DFT results

Cu2CdSn in P-6m2, +1.2% biaxial strain in the (11-20) plane
functional: PW91
density of states within about 0.2 eV of the Fermi energy: 0.463 states/eV per atom
avg. Fermi velocity v_F: 9.550 10⁵ m/s

Ag4Se3 in R-3m
functional: r²SCAN
density of states within about 0.2 eV of the Fermi energy: 0.614 states/eV per atom

half-Heusler BiCuMg, +2.25% biaxial strain in the (110) plane
functional: GGA-PBEsol
density of states within about 0.2 eV of the Fermi energy: 0.209 states/eV per atom
avg. Fermi velocity v_F: 7.465 10⁵ m/s
energy relative to the unstrained structure: 6.961 meV atom⁻¹
mean biaxial stress (tension positive): 2.365 GPa

AlCo in P213, No. 198
functional: GGA-PBE
density of states within about 0.2 eV of the Fermi energy: 0.796 states/eV per atom
DOS spin polarization near E_F: -10.28 %
largest single-site spin moment (m_max): 0.372 μ_B